First-principles data

inward diffusion of H at the Si-terminated MnP-type RhSi(011) surface (axes b < a < c, 1.3 H atoms/nm², from its most stable site on the surface to that up to 2.15 Å deep) was studied in BEEF-vdW on rescaled rev-vdW-DF2 geometries (remark: not checked against measurements), where its ZPE-uncorrected overall barrier equals 1.07 eV.